DFT results

[HSE] dangling bond on a twofold-coordinated N atom (two Si neighbors) close to the SiO2/Si3N4 interface, 6.0 Å into the a-Si3N4 from interface 2 (remark: one site in one model; the glass itself may hold the carrier; this method missed its lab check): defect level (+1/0) above EV of a-Si3N4 = 0.17 eV